Calculated properties

adsorbed methanol on the bare (110) surface of tungsten, non-dissociative adsorption, θ = 0.88 nm⁻²
functional: rev-vdW-DF2
shortest bond from adsorbate O to surface W: 2.24 Å

HCOOH adsorbed on bare monoclinic WO3(001), coverage 0.92 per nm², intact
functional: r2SCAN+rVV10
shortest bond from adsorbate O to surface W: 2.22 Å
shortest hydrogen bond (O-H···O, from the adsorbate's H to the acceptor): 1.67 Å
largest change in C-O bond length on adsorption: -0.048 Å
largest change in O-H bond length on adsorption: 0.029 Å
largest change in C-H bond length on adsorption: -0.006 Å